Calculated properties

compound & space group & method & result \\
\hline
Rb5Te3 & I4/m & r2SCAN+rVV10 & energy above the convex hull 0.0 meV per atom; cohesive energy (E$_{coh}$) 2.63 eV atom⁻¹; crystallographic density D$_x$ 4.03 g/cc; E$_{form}$ (SOC) -1.171 eV atom⁻¹ \\
triclinic C12H16I3KMnO15 & P1 & r2SCAN+U+rVV10 & elastic modulus c$_{44}$ 4.3 GPa; elastic modulus c$_{55}$ 12.7 GPa; elastic modulus c$_{66}$ 8.9 GPa; elastic modulus c$_{14}$ -1.1 GPa; elastic modulus c$_{15}$ 1.2 GPa; elastic modulus c$_{16}$ 2.1 GPa \\
Lu2Ti2O7 & P21 & DFT-r2SCAN & electron effective mass along the a axis 2.7 m_e; effective electron mass in the b direction 6.1 m_e \\
Ti$_3$Au$_5$ & P4/mmm & DFT-r2SCAN & E$_f$ -0.46 eV atom⁻¹ \\
CaLaMg$_2$ & P4/mmm & DFT-r2SCAN & electron occupation of the 5d subshell per lanthanum atom 3.0; band center ε_5d − E$_F$ of occupied La states -1.06 eV; electron occupation of the 4f subshell per lanthanum atom 0.1; band center ε_4f − E$_F$ of occupied La states -0.58 eV \\
Nb4Ru7Ge6 & Im-3m & DFT-r2SCAN & closest Ru–Ge contact distance 2.47 angstrom; closest Nb–Ru contact distance 2.83 angstrom \\
Ba$_3$NiSn$_2$O$_9$ & P$\bar{3}$m1 & r2SCAN+U & electron occupation of the 5p subshell per tin atom 0.9; band center ε_5p − E$_F$ of occupied Sn states -4.00 eV; electron occupation of the 2p subshell per oxygen atom 5.1; band center ε_2p − E$_F$ of occupied O states -1.82 eV \\
CrMnRu2 & Amm2 & DFT-r2SCAN & mean Bader basin volume V$_{Bader}$ of Cr 10.6 Å³; mean Bader basin volume V$_{Bader}$ of Mn 11.0 Å³; mean Bader basin volume V$_{Bader}$ of Ru 15.9 Å³ \\
TiV$_2$Pd$_8$ & C2/m & DFT-r2SCAN & free-carrier plasma frequency 1.94 eV; v$_F$,rms 1.69 ×10⁵ m/s; figure of merit ρ$_{0λ}$ 24.1 ×10⁻¹⁶ Ω m²; smallest principal plasma frequency 1.80 eV; ω$_p$,max 2.09 eV; ρλ product along the best axis 20.9 ×10⁻¹⁶ Ω m² \\
V$_2$W & P$\bar{3}$m1 & DFT-r2SCAN & mean Bader basin volume V$_{Bader}$ of V 11.3 Å³; mean Bader basin volume V$_{Bader}$ of W 19.9 Å³ \\
C24H30Cl4N4O2 & P-1 & r2SCAN+rVV10 & mean Bader basin volume V$_{Bader}$ of C 10.3 Å³; mean Bader basin volume V$_{Bader}$ of H 4.7 Å³; mean Bader basin volume V$_{Bader}$ of O 20.4 Å³; mean Bader basin volume V$_{Bader}$ of N 12.2 Å³; mean Bader basin volume V$_{Bader}$ of Cl 36.2 Å³ \\
Ca$_2$Ag$_5$Al$_5$ & Pmmm & DFT-r2SCAN & closest Ag–Al contact distance 2.68 angstrom; closest Ca–Ag contact distance 3.08 angstrom \\